Calculated properties

| compound | space group | theory | remark | magnetic moment [μB per atom] |
|---|---|---|---|---|
| BaMnPBi | I4/mmm | DFT (PBE) | not the ground state | 0.93 |